Within r2SCAN, IrRhCeGe2 in P4/nmm is found to have a nearest-neighbour bond length d(Ir–Ge) of 2.44 Å, a nearest-neighbour bond length d(Rh–Ge) of 2.49 Å and a nearest-neighbour bond length d(Ce–Ir) of 3.23 Å.